Calculated properties

With transition-state theory on rev-vdW-DF2//r2SCAN+rVV10, we obtain for the reaction O-[C3H9Si]* + Ru(acac)3 → O-Ru(acac)2* + [C3H9Si]acac (Ru(acac)3 = tris(acetylacetonato)ruthenium) at a full inhibitor layer of (dimethylamino)trimethylsilane (bound by SiMe3(NMe2) + H* → SiC3H9* + C2H7N; 0.7 per nm²) on amorphous SiO2 with a methylated surface, used as a model of SiOCH, having 2.8 Si-CH3 and 1.4 OH per square nanometer (1.45 nm² cell, gas at 10 Pa) (remark: not checked against measurements; a higher saddle may lie on the way; crowded by its periodic images; from a constrained structure, not a true saddle; one patch of a glass that a learned potential made; the slab may have a lower form; with estimated vibrations) a log10 of the rate constant of the reaction from the adsorbed state in s⁻¹ (250 °C) of -17.2. With transition-state theory on rev-vdW-DF2//r2SCAN+rVV10, we obtain for the reaction O-H* + HfCpCl3 → O-HfCl3* + CpH (HfCpCl3 = trichloro(cyclopentadienyl)hafnium) on β-Si3N4(0001) with 6.0 OH/nm² and 6.0 NH/nm² (1.50 nm² cell, gas at 10 Pa) (remark: this method missed its lab check on sticking probabilities; includes a surface proton's move; the slab has a lower form; with estimated vibrations) a log10 of the rate constant of the reaction from the adsorbed state in s⁻¹ (250 °C) of -1.6.